Simulation summary

According to DFT (LDA), perovskite BaSnO3 ((001) film at +1% biaxial strain, space group Fmmm, pseudocubic axes a ≤ b, single domain at 0 K and fixed strain) (remark: not checked against measurements; its symmetry isn't settled) has an average static permittivity ⟨εs⟩ of 21.0, a through-thickness static relative permittivity of 19.3, a static k-value in the a direction of 21.5, a static dielectric constant along b of 22.2 and a static dielectric constant along c of 19.3.